DFT results

When monoclinic (P21/c) HfO2 with Ag on 6.25% of the cation sites and compensating vacancies on 4.69% of the O sites (stress-free, one quasi-random Hf30Ag2O61 cell) is calculated with r2SCAN+rVV10, the average transverse effective charge Z*T of Ag is 1.22 e, the average transverse effective charge Z*T of Hf is 5.09 e and the average transverse effective charge Z*T of O is -2.54 e.